DFT results

HgBa2FeO4 (P4/mmm) was studied in RPBE, where its net magnetic moment μ equals 0.42 μB per atom.
ordered MnS$_{0.5}$Se$_{0.5}$ (P3m1) was studied in HSE06, where its net magnetic moment μ equals 2.50 μB per atom.
LaBiRu$_2$O$_6$ (R32) (at 7.5 GPa) was studied in revPBE, where its net magnetic moment μ equals 0.20 μB per atom.
Within PW91, corundum-type V$_2$O$_3$ is found to have a net magnetic moment μ of 0.45 μB per atom.
Within revPBE, MoTa$_2$VO$_8$ (Cm) (+1% biaxial strain in the (001) plane) is found to have a net magnetic moment μ of 0.25 μB per atom.
A freestanding sheet of MnBiSbTe$_4$ (+3.6% biaxial strain in its plane) was studied in PBE+U, where its net magnetic moment μ equals 0.71 μB per atom.
Within PBE+U, Cr$_2$Te$_2$O$_9$ (Fdd2) is found to have a net magnetic moment μ of 0.15 μB per atom.
Within BLYP, TiCoNiAg (P4mm) is found to have a net magnetic moment μ of 0.00 μB per atom.